Calculated properties

Crystal  Symmetry  Case  Theory  Remark  Result
Ca2 Mg1 O3  Immm, no. 71  at p = 3 GPa  HSE06 hybrid DFT  -  calculated minimum direct band gap 6.036 eV
Al1 B2 Ga2 N5  R3m, no. 160  -  r2SCAN meta-GGA  without LO-TO splitting  highest Γ-point phonon frequency 1189 cm-1